Calculated properties

Formula	Symmetry	Case	Theory	Remark	Result
Co₂CuPtNi₂Si₆	Pc, monoclinic	m/n superlattice, m = 2, n = 2	PBEsol	-	volume 13.1 Å³/atom
WPt	Pmma	-	PBEsol	-	volume 15.1 Å³/atom
Ti₃Ta	Pmmn, orthorhombic	-	PBEsol	-	DOS within ~0.4 eV of EF 1.334 states/eV per atom
Fe₂CoPdNi₄	P4/mmm, tetragonal	m/n superlattice, m = 1, n = 1	r2SCAN	-	E_form -0.10 eV atom⁻¹
LaCo	P6₃/mmc, hexagonal	-	PBEsol	doubtful	net spin moment 0.26 μB per atom
Sc₃Pt₂	P3̄m1, trigonal	-	r2SCAN	-	E_form -1.18 eV atom⁻¹
Y₂BiO₂	I4/mmm, tetragonal	-	LAK	-	E_form -2.91 eV atom⁻¹
MgZnC₃	P2/m, monoclinic	m/n superlattice, m = 1, n = 1	HSE06	-	calculated VBM–CBM gap 1.45 eV